DD-RSH-CAM run on rutile MgF2 in P42/mnm, interstitial B finished: distance between B and its nearest neighbor F in the +3 charge state = 1.36 Å, distance between B and its nearest neighbor F in the +1 charge state = 1.46 Å, distance between B and its nearest neighbor F in the 0 charge state = 1.31 Å, distance between B and its nearest neighbor F in the -1 charge state = 1.42 Å, distance between B and its nearest neighbor F in the -2 charge state = 1.62 Å, distance between B and its nearest neighbor F in the -3 charge state = 1.84 Å